Simulation summary

r2SCAN+rVV10 run on 4-atom Al cluster on bare C54-TiSi2(001), lowest heaped or upright form (remark: the thin slab distorts; the surface is metastable, as it has a lower form) finished: shortest Al-Al distance in the cluster = 2.63 Å, shortest interatomic distance to Si in the surface = 2.40 Å, Σm_Hirshfeld over the cluster atoms (spin only) = 0.0 Bohr magnetons, E_adh, frozen free-cluster reference (positive = bound) = 7.52 eV
r2SCAN+rVV10 run on 6-atom aluminum cluster adsorbed on the α-cristobalite SiO2(101) surface bearing 2.4 trimethylsiloxy and 2.4 OH groups per nm², lowest heaped or upright form (remark: may include a change of the surface itself; an atom lies within the surface) finished: shortest Al-Al distance in the cluster = 2.49 Å, shortest interatomic distance to O in the surface = 1.96 Å, Σm_Hirshfeld over the cluster atoms (spin only) = 0.0 Bohr magnetons, E_adh, frozen free-cluster reference (positive = bound) = 0.93 eV